When 8H-ZnS (under biaxial strain of -2.4% in the (11-20) plane) is calculated with LDA, the electron band mass is 0.17 m₀. As measured, unstrained ZnS (phase not stated) has an electron mass of 0.28 m_e (at Γ).
We ran mTASK on orthorhombic TcLiO4 in Cmcm and found that its electron band mass is 2.32 m₀.
We ran r2SCAN+rVV10 on C6Cl4Te6Ru2 in C2/m (at 2 GPa) (remark: doubtful) and found that its electron band mass is 0.59 m₀.
We ran mBJ on orthorhombic Sn2MgCaO6 in Pmn21 and found that its electron band mass is 0.41 m₀.